## Al4NAs3 (Amm2), +1.5% biaxial strain in the (001) plane, other dimensions held
r2SCAN results
mean distance to the nearest neighbour: 2.207 Å
shortest distance from N to its first shell of neighbours: 1.984 Å
longest distance from N to its first shell of neighbours: 2.217 Å

## VNO (P21/c), on the lattice of NbNO
r2SCAN results
remark: doubtful: two programs disagree under PBEsol
mean distance to the nearest neighbour: 1.701 Å